Calculated properties

Calculations on a top Zn atom (originally bonded to 5 F) carrying 1 Cl (the surface has 1 F fewer) on ZnF2(101) (1.32 nm² cell) with r2SCAN+rVV10 yield a Bader charge of the Zn atom of 1.44 e, an outward displacement of the Zn atom of 0.04 Å, a length of the Zn atom's shortest bond to the surface of 1.95 Å and a number of the Zn atom's remaining bonds to the surface of 4.